First-principles data

Compound  Space group  System  observed  Method  Formation enthalpy [eV/atom]
Zn3In2O6  #160  -  -  r2SCAN meta-GGA  -1.6
TaW2B4  #71  -  -  r2SCAN meta-GGA  -0.5
AcIrGaSn2  #129  spin-unpolarized  -  r2SCAN meta-GGA  -0.7
fcc niobium dihydride  -  -  -  r2SCAN+rVV10  -0.3
Cd2BeTe3  #44  -  -  r2SCAN meta-GGA  -0.5
NaCa2Cu2Si2  #71  -  -  r2SCAN meta-GGA  -0.1
Ba2Sc3Rh9  #123  -  -  r2SCAN meta-GGA  -0.3
Mg2InNbO6  #146  -  -  r2SCAN+rVV10  -2.7
pyrochlore lutetium stannate  -  -  -  r2SCAN meta-GGA  -2.8
potassium nitrite  #44  -  KNO2 (phase not stated): formation enthalpy = -370.3 kJ/mol (298 K)  r2SCAN meta-GGA  -1.0
SnICl  #186  -  -  r2SCAN meta-GGA  -0.8
CrVO4-type aluminium orthophosphate  -  -  AlPO4 (phase not stated): formation enthalpy = -1733.8 kJ/mol (single crystal, 298 K)  r2SCAN meta-GGA  -2.8